DFT results

compound, symmetry, functional, median of the energy distribution of optical transitions [eV]
In₄Al₂P₂SbAs₃, Pm, HSE06 hybrid DFT, 4.374